1. OH-terminated amorphous SiO₂ (4.1 OH nm⁻²), C atom (in a molecule with no bond to the surface; bonded to 2 H and 2 C) of intact adsorbed EtCOOH, surface coverage 0.69 nm⁻²: HSE06 ΔSCF on r2SCAN+rVV10 geometries (remark: not checked against measurements; one small patch, and a learned potential made the glass; the surface is metastable, as it has a lower form) core-level C 1s binding-energy shift (relative to C bonded to 2 H and 2 C in gaseous EtCOOH) -0.86 eV
2. the reaction CHCO* → CHC* + O* on Rh(111) precovered with 6.0 CH3C per nm², 1.01 nm² cell: harmonic transition-state theory on rev-vdW-DF2 (remark: this method missed its lab check on clean surfaces' barriers) log10(kf/s⁻¹) at 200 °C -12.2, log10(kf/s⁻¹) at 300 °C -7.8, log10(kf/s⁻¹) at 400 °C -4.7, log10 kb (s⁻¹ per site, unit coverages) at 300 °C 0.2
3. a-InGaZnO (In:Ga:Zn = 10:1:1), O atom (bonded to 4 In; 3.59 Å from the defect) at an O vacancy holding one H (charge +1; as H on metal; the missing O was bonded to 4 In; nearest metals In at 2.0 Å, In at 2.3 Å, In at 2.6 Å, In at 2.7 Å and Ga at 3.4 Å): LAK on r2SCAN geometries (remark: such values missed their lab check; a learned potential made the glass) ¹⁷O quadrupolar coupling constant C_Q 2.20 MHz
4. low-density a-InGaZnO₄ (ρ = 5.24 g/cm³), Ga atom (bonded to 4 O; 2.25 Å from the defect) at an O vacancy (charge +2; the missing O was bonded to 2 Ga and 1 Zn; nearest metals Ga at 2.2 Å, Zn at 2.3 Å, Ga at 2.6 Å, Zn at 3.0 Å and Ga at 3.3 Å): LAK on r2SCAN geometries (remark: such values missed their lab check; a learned potential made the glass; the structure isn't a minimum in HSE06; includes a lasting rearrangement of the glass) C_Q (e²qQ/h) of ⁷¹Ga 19.1 MHz
5. bare W(110), reaction Hf(NMe2)4 → C8H23HfN4* + H* (by C-H scission; Hf(NMe2)4 = tetrakis(dimethylamido)hafnium) at a full inhibitor layer of aniline (bound by aniline → C6H6N* + ½ H2; 2.0 per nm²), less one molecule per cell,, 1.48 nm² cell: r2SCAN+rVV10 (remark: not checked against measurements) E(adsorbed products) − E(separated reactants) -3.82 eV
6. Al (space group Fm-3m, cubic), compression ∥ [111], all other σij = 0: r2SCAN meta-GGA (remark: past the first instability in r2SCAN) min. Al-Al distance at max. stress (neighbors defined at zero strain) 2.64 Å, d_max(Al–Al) at peak stress over the neighbour pairs of the undeformed lattice 3.03 Å
7. the reaction SiICH3* → SiCH3* + I* on Si-terminated NbSi2(10-12): RPBE//rev-vdW-DF2 energy barrier for the surface reaction from the adsorbed initial state 0.01 eV
8. interstitial hydrogen close to the interface of o-Hf₀.₅Zr₀.₅O₂(100) with amorphous SiO₂, d = 0.9 Å from interface 1 into a-SiO₂, bonding: 1 O (q = +1), 1 Si (q = -1): HSE06 hybrid DFT (remark: one site in one model; a metastable level; the H stays a proton, with its electrons on the stack's own atoms; this method missed its lab check) thermodynamic transition level (+1/0) with respect to the valence band maximum of orthorhombic Hf₀.₅Zr₀.₅O₂ 5.52 eV, transition level below conduction band of orthorhombic Hf0.5Zr0.5O2 (+1/0) 0.04 eV, ε(+1/0) − E_VBM, a-SiO₂ 6.07 eV, conduction band minimum of amorphous SiO₂ minus the (+1/0) charge transition level 1.41 eV, thermodynamic transition level (0/-1) with respect to the valence band maximum of orthorhombic Hf₀.₅Zr₀.₅O₂ 2.56 eV, transition level below conduction band of orthorhombic Hf0.5Zr0.5O2 (0/-1) 3.01 eV
9. monoclinic Ga₂O₃, Zn(Ga) defect, charge 0, spin 1/2, on the Ga site with 4 O at a mean 1.84 Å, about Cs symmetry, nucleus: Ga with 6 O at 1.93 to 2.14 Å, 4.7 Å from the atom with the most spin, mean of 2 alike: PBEsol on HSE06 geometries ⁶⁹Ga quadrupole coupling constant 12.2 MHz, Voronoi atomic spin population ρ 0.000 electrons
10. gaseous Mo(cod)(CO)4, name: tetracarbonyl(1,5-cyclooctadiene)molybdenum: ωB97X-D3(BJ) shortest Mo–C bond length (central atom to ligand) 1.993 Å, largest Mo–C separation between centre and ligand 2.403 Å, minimum C-Mo-C angle 85 degrees, maximum C–Mo–C valence angle 167 degrees, smallest C-Mo-cod angle 96 degrees, largest C-Mo-cod angle 133 degrees
11. β-Si₃N₄(0001) functionalized with Si-H (6.0 nm⁻²) and NH (6.0 nm⁻²), reaction Si-H* + BuSH → Si-SBu* + H2 (BuSH = butanethiol), 10 Pa gas pressure, 1.50 nm² cell: transition-state theory on rev-vdW-DF2//r2SCAN+rVV10 (remark: this method missed its lab check on sticking probabilities) Ea(from adsorbed state, 250 °C) in the Arrhenius rate law 1.93 eV, log10(k/s⁻¹) from the adsorbed state at 250 °C -6.9, log10 of the reverse rate constant in s⁻¹ at 250 °C -10.9, log10 of the reactive uptake coefficient at 250 °C -19.6
12. all-amorphous HfO₂-on-Al₂O₃ stack, Hf atom (bonded to 7 O at 2.05 to 2.37 Å; 2.9 Å from the defect's centre; 3.1 Å into the amorphous HfO2 from the interface) at an O vacancy (charge +1; spin moment 1 μB; 1.7 Å into the amorphous HfO2 from the interface) in a stack: r2SCAN ΔSCF on HSE06 geometries (remark: atoms' shifts narrowly missed their lab check; one small model of the interface; the mean of any spin-split line; includes a wider rearrangement of the stack; the carrier is trapped on other atoms nearby; includes a move of the unpaired electrons, which photoemission may not show; the frozen core made Hf's shifts 21% too large in test molecules) ΔEB(Hf 4f) relative to the same atom in the defect-free system -0.17 eV
13. gas-phase dissociative ionization e⁻ + GaH2(NEt2) → GaH2 + NEt2⁺ (rearranged) + 2 e⁻: PBE0-D3(BJ)//ωB97X-D3(BJ) (remark: not checked against measurements) thermodynamic threshold energy at 0 K 8.40 eV
14. one Bi atom on a substrate-free 1H-TaS₂ single layer with an isolated S vacancy in the upper atomic plane of S, adatom binding site reached from the lower side: rev-vdW-DF2 (remark: the same calculation in r2SCAN+rVV10 missed its lab check) signed height from the midplane of the layer, positive above -3.19 Å
15. gas-phase EI fragmentation pathway HfHCl₂ + e⁻ → HfCl₂ + H⁺ + 2e⁻: r2SCAN-D4//ωB97X-D3(BJ) (remark: not checked against measurements) thermodynamic threshold energy at 0 K 16.76 eV
16. pair of neutral Al and Ar atoms in vacuum, lowest-energy electronic solution found, vs. two non-interacting atoms: scalar-relativistic ωB97M-V (remark: not checked against measurements) energy relative to the separated atoms at R = 0.4 Å 1134.4 eV, energy relative to the separated atoms at R = 0.45 Å 827.2 eV, energy relative to the separated atoms at R = 0.5 Å 611.9 eV, energy relative to the separated atoms at R = 0.6 Å 356.6 eV, energy relative to the separated atoms at R = 0.7 Å 225.1 eV, energy relative to the separated atoms at R = 0.8 Å 151.8 eV